1. amorphous Al₂O₃ surface bearing 7.2 OH groups per nm², phenylphosphonic acid adsorbed, 1.11 nm² cell, gas at 10 Pa: transition-state theory on r2SCAN+rVV10 (remark: not checked against measurements; includes a surface proton's move; one patch of a glass that a learned potential made; the slab has a lower form) log10(equilibrium coverage) of the molecularly adsorbed species at 250 °C, as a fraction of sites and with reactions neglected 0.0
2. amorphous SiO₂ surface bearing 4.1 OH groups per nm², Mo(CO)6 adsorbed on a full inhibitor layer of 2,2,6,6-tetramethyl-3,5-heptanedione (enol) (bound by Hthd + OH* → C11H19O2* + H2O; 1.4 per nm²), less one molecule per cell,, 1.45 nm² cell, gas at 10 Pa: transition-state theory on rev-vdW-DF2//r2SCAN+rVV10 (remark: not checked against measurements; one patch of a glass that a learned potential made; the slab has a lower form; with estimated vibrations) log10(equilibrium coverage) of the molecularly adsorbed species at 250 °C, as a fraction of sites and with reactions neglected -6.6
3. bare W(110), triethylaluminium adsorbed, 1.13 nm² cell, gas at 10 Pa: transition-state theory on r2SCAN+rVV10 (remark: a lower, reacted state exists) log10(equilibrium coverage) of the molecularly adsorbed species at 250 °C, as a fraction of sites and with reactions neglected 0.0
4. amorphous HfO2 with 6.7 OH per nm², tetrakis(tert-butoxo)hafnium adsorbed on a full inhibitor layer of bis(dimethylamino)dimethylsilane (bound by SiMe2(NMe2)2 + H* → SiC4H12N* + C2H7N; 1.7 per nm²), 1.19 nm² cell, gas at 10 Pa: transition-state theory on r2SCAN+rVV10 (remark: not checked against measurements; crowded by its periodic images; one patch of a glass that a learned potential made; with estimated vibrations) log10(equilibrium coverage) of the molecularly adsorbed species at 250 °C, as a fraction of sites and with reactions neglected -6.7
5. clean TiN(100), RuO4 adsorbed on a full inhibitor layer of benzotriazole (bound by benzotriazole → C6H4N3* + ½ H2; 5.0 per nm²), less one molecule per cell,, 1.78 nm² cell, gas at 10 Pa: transition-state theory on r2SCAN+rVV10 (remark: not checked against measurements; it binds more strongly between the inhibitors; the adsorbed precursor is ionized, so this holds only at about one per cell; with estimated vibrations) log10(equilibrium coverage) of the molecularly adsorbed species at 250 °C, as a fraction of sites and with reactions neglected -5.5
6. amorphous Si3N4 with 4.3 NH2 and 4.3 NH per nm², RuO4 adsorbed on a full inhibitor layer of 1,2,4-triazole (bound by triazole + NH2* → C2H2N3* + NH3; 3.4 per nm²), 1.16 nm² cell, gas at 10 Pa: transition-state theory on HSE06-D3(BJ)//r2SCAN+rVV10 (remark: not checked against measurements; one patch of a glass that a learned potential made; the slab has a lower form; with estimated vibrations) log10(equilibrium coverage) of the molecularly adsorbed species at 250 °C, as a fraction of sites and with reactions neglected -6.1
7. Ru (0001), bare, RuO4 adsorbed on a full inhibitor layer of 1,2,4-triazole (bound by triazole → C2H3N3*; 3.8 per nm²), less one molecule per cell,, 1.57 nm² cell, gas at 10 Pa: transition-state theory on optB88-vdW//r2SCAN+rVV10 (remark: not checked against measurements; with estimated vibrations) log10(equilibrium coverage) of the molecularly adsorbed species at 250 °C, as a fraction of sites and with reactions neglected 0.0
8. bare Cu(111), tetrakis(dimethylamido)hafnium adsorbed on a full inhibitor layer of CF3COOH (bound by CF3COOH → C2O2F3* + ½ H2; 6.1 per nm²), 1.48 nm² cell, gas at 10 Pa: transition-state theory on optB88-vdW//r2SCAN+rVV10 (remark: not checked against measurements; the adsorbed precursor is ionized, so this holds only at about one per cell; with estimated vibrations) log10(equilibrium coverage) of the molecularly adsorbed species at 250 °C, as a fraction of sites and with reactions neglected -3.3
9. Mo (110), bare, bis(ethylcyclopentadienyl)ruthenium adsorbed on a full inhibitor layer of butanal (bound by butanal → C4H7O* + ½ H2; 5.9 per nm²), 1.54 nm² cell, gas at 10 Pa: transition-state theory on rev-vdW-DF2//r2SCAN+rVV10 (remark: not checked against measurements; with estimated vibrations) log10(equilibrium coverage) of the molecularly adsorbed species at 250 °C, as a fraction of sites and with reactions neglected -10.0